{"formula": "elementary step cyclo[C(C(C)(CH₃))CCC(CH)CHCH]* -> cyclo[C(C(C)(CH₃))CCC(C)CHCH]* + H* on the Ru(0001) surface", "xc": "r2SCAN+rVV10//rev-vdW-DF2", "remark": "the same calculation in rev-vdW-DF2 missed its lab check", "forward activation barrier from the adsorbed reactant [eV]": 0.53}
{"formula": "loss of one N atom from adsorbed CH₂N to the surface, forming CH₂* and N*, on Si-terminated TiSi₂ (C54) (111)", "xc": "RPBE//rev-vdW-DF2", "forward activation barrier from the adsorbed reactant [eV]": 1.00}
{"formula": "the reaction CNH2* → CNH* + H* on Al-terminated θ-CuAl2(001)", "xc": "optB88-vdW//rev-vdW-DF2", "remark": "the same calculation in rev-vdW-DF2 missed its lab check", "forward activation barrier from the adsorbed reactant [eV]": 1.20}
{"formula": "the reaction cyclo[CH2CH2CH2CH2CH2CH]* → cyclo[CH2CH2CH2CH2CHCH]* + H* on Rh(211)", "xc": "optB88-vdW//rev-vdW-DF2", "remark": "the same calculation in rev-vdW-DF2 missed its lab check", "forward activation barrier from the adsorbed reactant [eV]": 0.24}
{"formula": "the reaction CH2CO* → CH2C* + O* on Mo(110)", "xc": "rev-vdW-DF2", "remark": "this method missed its lab check", "forward activation barrier from the adsorbed reactant [eV]": 0.46, "apparent activation barrier, referenced to the gas-phase reactant [eV]": -2.36}
{"formula": "the reaction MoO2(NH3)Br2* → MoO2(NH2)Br2* + H* on Mo/N-terminated β-Mo2N(001)", "xc": "optB88-vdW//rev-vdW-DF2", "remark": "the same calculation in rev-vdW-DF2 missed its lab check; a much lower path may exist", "forward activation barrier from the adsorbed reactant [eV]": 1.95}
{"formula": "decomposition of surface-bound Ir(cyclo-CCHCHCHCH) to adsorbed Ir and adsorbed cyclo-CCHCHCHCH on iridium (111)", "xc": "rev-vdW-DF2", "remark": "this method missed its lab check", "forward activation barrier from the adsorbed reactant [eV]": 1.00}
{"formula": "CCHCH(O)CH₂CC* dissociation to CCCH₂CH(O)CC* + H* at the (110) surface of tungsten", "xc": "rev-vdW-DF2", "remark": "this method missed its lab check", "forward activation barrier from the adsorbed reactant [eV]": 0.87}
{"formula": "CCHCHCC* → CHCHCC* + C* on Al/Co-terminated CoAl(110)", "xc": "rev-vdW-DF2", "remark": "this method missed its lab check", "forward activation barrier from the adsorbed reactant [eV]": 1.64}
{"formula": "the reaction C2H4* → CH2CH* + H* on Si-terminated tetragonal MoSi2(112)", "xc": "RPBE//rev-vdW-DF2", "remark": "the surface itself rearranges", "forward activation barrier from the adsorbed reactant [eV]": 1.33, "apparent activation barrier, referenced to the gas-phase reactant [eV]": 0.62}
{"formula": "the reaction CHCHCHC* → CHCHC* + CH* on Co/Si-terminated CoSi(100)", "xc": "optB88-vdW//rev-vdW-DF2", "remark": "the same calculation in rev-vdW-DF2 missed its lab check", "forward activation barrier from the adsorbed reactant [eV]": 1.45}
{"formula": "scission of chemisorbed RuF₄ into adsorbed RuF₃ and adsorbed F on CsCl-type RuSi(110) with Ru/Si termination", "xc": "rev-vdW-DF2", "remark": "this method missed its lab check; the barrier may be too low, as DFT didn't follow the whole path; the barrier may be far too high, as the path may not begin at the reactant's lowest pose", "forward activation barrier from the adsorbed reactant [eV]": 0.68}